First-principles data

* potassium strontium phosphide KSrP in F$\bar{4}$3m: rSCAN (remark: doubtful) hole eff. mass (directional harmonic avg.) 1.447 m₀
* CsAuTeSe$_{2}$ in C2/c: DFT-PBEsol hole eff. mass (directional harmonic avg.) 0.419 m₀, G$_{H}$ 8.10 GPa, Hill-averaged Young's modulus 21.03 GPa, ν (Hill average) 0.299, polycrystalline P-wave velocity 2.095 km s⁻¹, transverse sound velocity v$_{t}$ of the polycrystalline aggregate 1.123 km s⁻¹
* potassium zinc bismuth antimonide K$_{4}$ZnBiSb in R3m: DFT (LDA) (remark: doubtful) hole eff. mass (directional harmonic avg.) 1.480 m₀
* SrAl2O4 in P6322: DFT (r2SCAN) (remark: doubtful) hole eff. mass (directional harmonic avg.) 2.088 m₀
* orthorhombic CaPtH4 in Immm, No. 71: DFT (r2SCAN) hole eff. mass (directional harmonic avg.) 0.767 m₀
* I$_{4}$BrCl in C2: optB86b-vdW hole eff. mass (directional harmonic avg.) 0.691 m₀
* scandium zinc titanium oxide Sc$_{2}$ZnTiO$_{6}$ in R$\bar{3}$: DFT-PBEsol hole eff. mass (directional harmonic avg.) 1.063 m₀, G$_{H}$ 66.24 GPa, Hill-averaged Young's modulus 173.7 GPa, second-order elastic constant C$_{11}$ 279.0 GPa, second-order elastic constant C$_{12}$ 148.9 GPa
* Sr2AgAuAsPO8 in Amm2: hybrid DFT (HSE06) hole eff. mass (directional harmonic avg.) 1.533 m₀, G$_{H}$ 30.52 GPa, Hill-averaged Young's modulus 82.15 GPa, ω$_{max}$(Γ) of the simulation cell 1007 1/cm, mixing energy relative to Sr$_{2}$Ag$_{2}$AsPO$_{8}$ and Sr$_{2}$Au$_{2}$AsPO$_{8}$ in the Amm2 structure 7.323 meV per atom, ν (Hill average) 0.346
* ordered CdS$_{0.2}$Se$_{0.8}$ in R3m: DFT-PBEsol hole eff. mass (directional harmonic avg.) 0.160 m₀, G$_{H}$ 15.83 GPa, Hill-averaged Young's modulus 43.23 GPa, second-order elastic constant C$_{11}$ 79.64 GPa, second-order elastic constant C$_{12}$ 42.65 GPa
* K$_{3}$H$_{2}$F in Immm: DFT-PBEsol hole eff. mass (directional harmonic avg.) 1.683 m₀, G$_{H}$ 13.21 GPa, Hill-averaged Young's modulus 32.28 GPa, ν (Hill average) 0.222, polycrystalline P-wave velocity 4.458 km s⁻¹
* scandium indium oxide Sc$_{3}$InO$_{6}$ in P$\bar{3}$m1: DFT (LDA) hole eff. mass (directional harmonic avg.) 0.818 m₀
* LuAlNb2O8 in Cm: WC (remark: doubtful) hole eff. mass (directional harmonic avg.) 4.746 m₀
* CsYSe2 in R3m: DFT-PBEsol (remark: doubtful) hole eff. mass (directional harmonic avg.) 0.502 m₀
* strontium lanthanum iron oxide Sr$_{2}$LaFeO$_{6}$ in Fm$\bar{3}$m: PBEsol+U (remark: not the ground state; doubtful) hole eff. mass (directional harmonic avg.) 1.809 m₀
* ordered K$_{0.25}$Na$_{0.25}$Li$_{0.5}$BeSb$_{0.25}$P$_{0.75}$ in Cm: DFT-PBEsol (remark: doubtful) hole eff. mass (directional harmonic avg.) 0.323 m₀
* ordered Mg$_{0.4}$Zn$_{0.6}$S$_{0.4}$Te$_{0.6}$ in Imm2: DFT-PBEsol hole eff. mass (directional harmonic avg.) 0.436 m₀, G$_{H}$ 19.96 GPa, Hill-averaged Young's modulus 52.82 GPa, ω$_{max}$(Γ) of the simulation cell 341.1 1/cm, ν (Hill average) 0.323, polycrystalline P-wave velocity 4.139 km s⁻¹
* chalcopyrite ZnSiN$_{2}$: DFT-PBEsol hole eff. mass (directional harmonic avg.) 1.183 m₀, G$_{H}$ 120.3 GPa, Hill-averaged Young's modulus 303.4 GPa, second-order elastic constant C$_{11}$ 314.4 GPa, second-order elastic constant C$_{12}$ 148.9 GPa
* Ca2AsP3N8 in P1: DFT (r2SCAN) (remark: doubtful) hole eff. mass (directional harmonic avg.) 1.305 m₀
* potassium mercury telluride K$_{2}$HgTe in Fm$\bar{3}$m: DFT (r2SCAN) hole eff. mass (directional harmonic avg.) 0.556 m₀
* ordered CsGaSe$_{0.5}$Te$_{1.5}$ in C2: DFT (LDA) hole eff. mass (directional harmonic avg.) 0.505 m₀
* KCdSbBrF$_{5}$ in P1: SG4 (remark: doubtful) hole eff. mass (directional harmonic avg.) 4.012 m₀
* RbMg$_{4}$P$_{2}$As in P4/mmm: MVS (remark: doubtful) hole eff. mass (directional harmonic avg.) 0.916 m₀
* ordered Mg$_{0.2}$Cd$_{0.2}$Hg$_{0.6}$O in P1: DFT-PBEsol (remark: doubtful: two programs disagree under PBEsol) hole eff. mass (directional harmonic avg.) 2.091 m₀
* ordered AlP$_{0.5}$As$_{0.25}$Sb$_{0.25}$ in P3m1: DFT-PBEsol hole eff. mass (directional harmonic avg.) 0.279 m₀, G$_{H}$ 37.07 GPa, Hill-averaged Young's modulus 94.93 GPa, second-order elastic constant C$_{11}$ 126.8 GPa, second-order elastic constant C$_{12}$ 48.98 GPa